Simulation summary

tetragonal AgCuHgSiSe₄ (I4̄) / the study of doping limits (r2SCAN, against HSE06's band edges) / n-type Fermi-level limit below EC 0.08 eV / EF − EV at the p-type doping limit 0.47 eV
tetragonal Na₂ZnGeTe₄ (I4̄) / the study of doping limits (r2SCAN, against HSE06's band edges) / n-type Fermi-level limit below EC 0.87 eV
orthorhombic tungsten sulfoselenide (WSeS) (Pnnm) / the study of doping limits (r2SCAN+rVV10, against HSE06's band edges) / n-type Fermi-level limit below EC -1.03 eV
rhombohedral (NH₄)₆Tl₃Mg₈OsF₂₇ (R3̄) / the study of doping limits (r2SCAN, against HSE06's band edges) / n-type Fermi-level limit below EC 6.69 eV